β-tridymite silica [P6₃/mmc], +2.4% shear, axes [11̄00] and [0001] by SevenNet-0 (machine-learned potential) → energy relative to the unstrained cell 1.423 meV/atom, shear stress 1.100 GPa
tetragonal KLiCrO₄ [I4̄], +2% biaxial strain parallel to (001) by PET-MAD-S 1.6 (machine-learned potential) → energy relative to the unstrained cell 1.459 meV/atom, mean in-plane stress, positive in tension 0.690 GPa
orthorhombic bismuth(III) selenide, +2.25% shear, axes [010] and [001] by PBEsol → energy relative to the unstrained cell 1.150 meV/atom, shear stress 0.599 GPa
C3H5N3O8 [Cmc21], -0.5% biaxial strain in the (001) plane by rVV10 → energy relative to the unstrained cell 0.067 meV/atom, mean in-plane stress, positive in tension -0.219 GPa